With r²SCAN+SOC, we obtain for monoclinic C$_{17}$H$_{17}$NO$_{4}$Zn (No. 5) a SOC-induced valence-band spin splitting of 0.00 meV and a CB spin splitting of 0.00 meV.
Calculations on monoclinic SnGe$_{2}$Se$_{3}$ (No. 11) with r²SCAN+SOC yield a SOC-induced valence-band spin splitting of 0.00 meV, a spin-splitting parameter α of the valence band of 0.00 eV Å, a CB spin splitting of 0.00 meV and a conduction band spin splitting parameter α$_{c}$ of 0.00 eV Å.
With r²SCAN+SOC, we obtain for orthorhombic ZrSeS (No. 31) a SOC-induced valence-band spin splitting of 0.00 meV and a CB spin splitting of 0.00 meV.
Calculations on rhombohedral Hf$_{3}$N$_{4}$ (No. 166) with r²SCAN+SOC yield a SOC-induced valence-band spin splitting of 0.00 meV, a spin-splitting parameter α of the valence band of 0.00 eV Å, a CB spin splitting of 0.00 meV and a conduction band spin splitting parameter α$_{c}$ of 0.00 eV Å.
With r²SCAN+SOC, we obtain for monoclinic Ca$_{4}$AcO(BO$_{3}$)$_{3}$ (No. 8) a SOC-induced valence-band spin splitting of 3 meV, a spin-splitting parameter α of the valence band of 0.09 eV Å and a CB spin splitting of 0.00 meV.
With r²SCAN+SOC, we obtain for monoclinic Y(OH)$_{2}$Br (No. 11) a SOC-induced valence-band spin splitting of 0.00 meV, a spin-splitting parameter α of the valence band of 0.00 eV Å, a CB spin splitting of 0.00 meV and a conduction band spin splitting parameter α$_{c}$ of 0.00 eV Å.
Calculations on orthorhombic Li$_{2}$GeSiSe$_{4}$ (No. 31) with r²SCAN+SOC yield a SOC-induced valence-band spin splitting of 0.00 meV, a spin-splitting parameter α of the valence band of 0.05 eV Å, a CB spin splitting of 0.00 meV and a conduction band spin splitting parameter α$_{c}$ of 0.10 eV Å.
With r²SCAN+SOC, we obtain for Bi2CuAlS5 (Cmc21) a SOC-induced valence-band spin splitting of 0.00 meV, a spin-splitting parameter α of the valence band of 0.08 eV Å, a CB spin splitting of 420 meV and a conduction band spin splitting parameter α$_{c}$ of 2.5 eV Å.
With r²SCAN+SOC, we obtain for Ca2MgMoO6 (C2/m) a SOC-induced valence-band spin splitting of 0.00 meV, a spin-splitting parameter α of the valence band of 0.00 eV Å, a CB spin splitting of 0.00 meV and a conduction band spin splitting parameter α$_{c}$ of 0.00 eV Å.
Calculations on C4H4BrCu3N6 (P-1) with r²SCAN+SOC yield a SOC-induced valence-band spin splitting of 0.00 meV, a spin-splitting parameter α of the valence band of 0.00 eV Å, a CB spin splitting of 0.00 meV and a conduction band spin splitting parameter α$_{c}$ of 0.00 eV Å.
Calculations on hexagonal CsMgPO$_{4}$·6H$_{2}$O with r²SCAN+SOC yield a SOC-induced valence-band spin splitting of 1 meV and a CB spin splitting of 0.00 meV.
With r²SCAN+SOC, we obtain for triclinic Fr$_{2}$Li$_{2}$GeO$_{4}$ (No. 2) a SOC-induced valence-band spin splitting of 0.00 meV, a spin-splitting parameter α of the valence band of 0.00 eV Å, a CB spin splitting of 0.00 meV and a conduction band spin splitting parameter α$_{c}$ of 0.00 eV Å.